{"formula": "AuSb", "sg": "P63/mmc", "xc": "r2SCAN+rVV10", "density [g/cm³]": 11.33, "energy above competing phases [meV/atom]": 69, "cohesive energy [eV/atom]": 3.28, "states at Fermi level [per eV per atom]": 0.41}
{"formula": "CdZn2Se3", "sg": "Cc", "xc": "DFT (r2SCAN)", "electronic permittivity by r2SCAN": 6.47}
{"formula": "NbRb3Te2Se2", "sg": "Fmm2", "xc": "r2SCAN+rVV10", "formation energy [eV/atom]": -1.1}
{"formula": "CuWTi", "sg": "P4/nmm", "xc": "DFT (r2SCAN)", "formation energy [eV/atom]": -0.1}
{"formula": "Zr3Sr4O10", "sg": "Fmm2", "xc": "DFT (r2SCAN)", "calculated band gap [eV]": 3.9}
{"formula": "Zn2Cu2Ca3P4", "sg": "P-3m1", "xc": "hybrid DFT (HSE06)", "calculated band gap [eV]": 0.7}
{"formula": "AlLa3O6", "sg": "Cmc21", "xc": "hybrid DFT (HSE06)", "net magnetic moment [μB/atom]": 0.0}
{"formula": "Nb3Sc2Si3", "sg": "P63/mcm", "xc": "DFT (r2SCAN)", "volume [Å³/atom]": 17}
{"formula": "niobium diselenide (NbSe2)", "sg": "P63/mmc", "xc": "vdW-DF-cx", "formation energy [eV/atom]": -0.9}
{"formula": "Pb3Sr7N2", "sg": "Cmmm", "xc": "DFT (r2SCAN)", "formation energy [eV/atom]": -0.8}
{"formula": "RuHg7As16", "sg": "P1", "xc": "r2SCAN+rVV10", "density [g/cm³]": 7.78, "energy above competing phases [meV/atom]": 160, "cohesive energy [eV/atom]": 2.43}
{"formula": "SrNi2Ge", "sg": "P63/mmc", "case": "(0001) surface, no spin", "xc": "DFT (PBEsol)", "surface energy [J/m2]": 1.0}
{"formula": "stannite copper magnesium tin selenide", "case": "(0 0 1) surface plane", "xc": "DFT (r2SCAN)", "surface energy [J/m2]": 0.3}
{"formula": "Na2SnC4O8", "sg": "C2/c", "xc": "hybrid DFT (HSE06)", "calculated least direct gap [eV]": 4.14, "calculated band gap with spin-orbit coupling [eV]": 4.10}
{"formula": "GaReGe", "sg": "I4mm", "case": "(1 0 3) surface plane", "xc": "DFT (r2SCAN)", "surface energy [J/m2]": 2.1}
{"formula": "WC-type molybdenum mononitride", "case": "(10-10) surface plane", "xc": "DFT (r2SCAN)", "surface energy [J/m2]": 1.7}
{"formula": "α-SrCN2", "sg": "Pnma", "xc": "r2SCAN+rVV10", "electrons' least distance to the next band, among the states near their edge [eV]": 0.36, "electron mass in the lightest direction [mₑ]": 0.50, "electron mass in the heaviest direction [mₑ]": 0.93, "distance from the electrons' edge to the other spin's [eV]": 0.00, "electrons' distance to the next band at their edge [eV]": 0.65, "holes' least distance to the next band, among the states near their edge [eV]": 0.00}
{"formula": "orthorhombic barium orthosilicate", "xc": "a learned potential, on slabs that it relaxed and DFT didn't", "mean surface energy of the equilibrium shape, from slabs that a learned potential relaxed and DFT didn't [J/m²]": 0.91, "share of the equilibrium shape on its main form of face, from slabs that a learned potential relaxed and DFT didn't [%]": 24, "flatness of the equilibrium shape, from slabs that a learned potential relaxed and DFT didn't": 1.11, "elongation of the equilibrium shape, from slabs that a learned potential relaxed and DFT didn't": 1.02, "sphericity of the equilibrium shape, from slabs that a learned potential relaxed and DFT didn't": 0.947}
{"formula": "Ru3CoLu2", "sg": "R-3m", "xc": "DFT (r2SCAN)", "formation energy [eV/atom]": -0.3}
{"formula": "CsCl-type osmium monosilicide", "xc": "DFT (r2SCAN)", "shear modulus [GPa]": 147, "Young's modulus [GPa]": 383}
{"formula": "GaPt6Fe5", "sg": "Immm", "xc": "DFT (r2SCAN)", "shear modulus [GPa]": 86, "Young's modulus [GPa]": 229}
{"formula": "AgCuLi4Ge2", "sg": "I-42d", "case": "(1 0 2) surface plane", "xc": "r2SCAN+rVV10", "work function [eV]": 4.0}
{"formula": "HoRbP2O7", "sg": "P21/c", "case": "(1 1 0) surface plane", "xc": "r2SCAN+rVV10", "remark": "perhaps lowered by a distortion", "surface energy [J/m2]": 0.6}
{"formula": "PdLa4Si3", "sg": "Pmm2", "xc": "DFT (r2SCAN)", "shear modulus [GPa]": 26, "Young's modulus [GPa]": 68}